First-principles data

DFT-LDA gives Pca21-phase Hf0.5Zr0.5O2 with silicon on 6.25% of its cation sites and charge-uncompensated vacancies on 1.56% of its O sites (unstressed, one Hf15Zr15Si2O63 SQS, uniform polarization inversion, SA-type oxygen displacement across the cation planes, Pbcm structure on the path) (remark: the same calculation in r2SCAN+rVV10 missed its lab check; real films switch at far lower fields) an intrinsic coercive field from the path's steepest slope (forward) of 21.8 MV/cm and an intrinsic coercive field from the path's steepest slope (backward) of 16.1 MV/cm.

r²SCAN+rVV10 predicts that polar orthorhombic (Pca21) ZrO2 with Si on 3.12% of the cation sites and Sn on 3.12% of the cation sites (no applied stress, Zr30SiSnO64 quasirandom supercell (one configuration), homogeneous reversal via polar-spacer layer interchange) (remark: this method missed its lab check; real films switch at far lower fields) has an intrinsic coercive field from the path's steepest slope (forward) of 6.0 MV/cm and an intrinsic coercive field from the path's steepest slope (backward) of 5.9 MV/cm.

r2SCAN meta-GGA gives wurtzite AlN co-doped with Mg (16.7% of cation sites) and Hf (16.7% of cation sites) ((0001) thin film, in-plane biaxial strain 0%, one Al32Mg8Hf8N48 quasirandom supercell, homogeneous ferroelectric switching along the path through the planar h-BN-like configuration) (remark: the same calculation in r2SCAN+rVV10 missed its lab check; real films switch at far lower fields) an intrinsic coercive field from the path's steepest slope (forward) of 24.6 MV/cm and an intrinsic coercive field from the path's steepest slope (backward) of 24.2 MV/cm.

r2SCAN meta-GGA gives polar orthorhombic (Pca21) ZrO2 with Ba on 6.25% of the cation sites and Nb on 12.5% of the cation sites (zero external stress, single Zr26Nb4Ba2O64 SQS cell, concerted ferroelectric switching via tetragonal geometry) (remark: the same calculation in r2SCAN+rVV10 missed its lab check; real films switch at far lower fields) an intrinsic coercive field from the path's steepest slope (forward) of 7.9 MV/cm and an intrinsic coercive field from the path's steepest slope (backward) of 9.3 MV/cm.

r2SCAN meta-GGA predicts that polar orthorhombic (Pca21) HfO2 with Ca on 6.25% of the cation sites and W on 6.25% of the cation sites (zero external stress, single Hf28Ca2W2O64 SQS cell, concerted ferroelectric switching via tetragonal geometry) (remark: the same calculation in r2SCAN+rVV10 missed its lab check; real films switch at far lower fields) has an intrinsic coercive field from the path's steepest slope (forward) of 9.3 MV/cm and an intrinsic coercive field from the path's steepest slope (backward) of 9.1 MV/cm.